Computed values

r2SCAN gives BaCaAg2As2 (P-3m1, no. 164) a minimum optical phonon frequency ω_min at the Γ point (imaginary modes negative) of 42.46 cm-1.
PBEsol gives RbKAgAs (P21/m) a heat of formation of -0.36 eV atom⁻¹.
PBEsol gives Hf2Zr2O (P4/mmm, no. 123) a V/N of 17.9 Å3/atom.
WC predicts that RhCu4Al5 (P4/m, no. 83) has an average DOS within approximately ±0.2 eV of the Fermi level of 0.227 states/eV per atom.
SevenNet-0 (machine-learned potential) predicts that Sn3Ge4C (P3m1, no. 156) (remark: doubtful: it relaxed to a cell whose proportions differ from the given one's by over 8%) has a V/N of 24.0 Å3/atom.
r2SCAN predicts that MnAu2 (I4/mmm, no. 139) has a magnetization M of 1.41 μB per atom. Experiment gives it a saturation moment per atom of 1.16 μB (in a saturating field, field-induced ferromagnetic state, above 20 kOe).
MS-PBEl gives 211 MAX phase Ta2AlC (-3% biaxial strain in the (11-20) plane) an average DOS within approximately ±0.2 eV of the Fermi level of 0.296 states/eV per atom, a strain energy of 31.66 meV per atom and an average in-plane stress (tensile positive) of -12.23 GPa.
HSE06 predicts that La2CuGaAl6 (P4mm) has a V/N of 20.2 Å3/atom.
PBEsol gives Ga4AlN2As3 (R3m, no. 160) an average DOS within approximately ±0.2 eV of the Fermi level of 0.118 states/eV per atom.
PET-OMat-S (machine-learned potential) gives Y2ScCu (P4mm, no. 99) a GH of 23.06 GPa, an isotropic Young's modulus in the Voigt–Reuss–Hill (VRH) scheme of 59.55 GPa, an elastic constant C11 of 75.88 GPa, an elastic constant C12 of 31.07 GPa, an elastic constant C13 of 38.50 GPa and an elastic constant C33 of 60.78 GPa.
LDA gives L12 TaRh3 (-3.6% uniaxial strain along [110]) (remark: without LO-TO splitting) a top zone-centre optical mode of 279 cm-1.
HSEsol predicts that SrAl2H2 (P-3m1, no. 164) has an average DOS within approximately ±0.2 eV of the Fermi level of 0.034 states/eV per atom.